When zirconium-doped wurtzite AlN (6.25% of the cation sites) with 2.08% compensating cation vacancies ((0001) film, +2% biaxial strain, one Al₄₄Zr₃N₄₈ SQS) is calculated with r2SCAN+rVV10, the average Z*_Born(Al) for directions perpendicular to c is 2.57 e, the Z*33(Al), mean, with axis 3 along c is 2.77 e, the average Z*_Born(Zr) for directions perpendicular to c is 3.70 e, the Z*33(Zr), mean, with axis 3 along c is 4.32 e, the average Z*_Born(N) for directions perpendicular to c is -2.59 e and the Z*33(N), mean, with axis 3 along c is -2.81 e.

When polar orthorhombic ZrO₂ (space group Pca2_1) with 6.25% of the cations replaced by Nb and 3.12% of the anions replaced by N (zero stress, single Zr₃₀Nb₂O₆₂N₂ SQS, single domain, axis 1 ∥ long axis, axis 3 ∥ P (fluorite reference)) is calculated with HSE06 (remark: not checked against measurements), the piezoelectric coefficient d33 is -1.4 pm/V, the piezoelectric coefficient d31 is -6.2 pm/V, the piezoelectric coefficient d32 is -3.0 pm/V, the piezoelectric coefficient d15 is -5.4 pm/V, the piezoelectric coefficient d24 is 8.3 pm/V and the d33,f with in-plane substrate clamping, along c is -3.80 pm/V.

We ran r2SCAN+rVV10 on an antipolar o-ZrO₂ (001) film (Pbca, freestanding, 6 cation layers thick) (clean surfaces, biaxial strain ε = -1.5%, indices of the 10.1 × 5.3 × 5.1 Å bulk cell) (remark: not checked against measurements) and found that its average bond length d_avg in cation layer 1 from the surface (mean of both sides of the slab) is 2.063 Å, its average bond length d_avg in cation layer 2 from the surface (mean of both sides of the slab) is 2.136 Å and its average bond length d_avg in cation layer 3 from the surface (mean of both sides of the slab) is 2.137 Å.

When substitutional Mn at a lattice site 2.3 Å below the stepped Mo(321) surface is calculated with r2SCAN+rVV10 on rescaled rev-vdW-DF2 geometries (remark: the same calculation in rev-vdW-DF2 missed its lab check on pure metals; reference state: its moment differs between functionals, so its structure may too), the impurity segregation energy, E(this site) − E(same site type 4.0 Å deep) is 0.00 eV.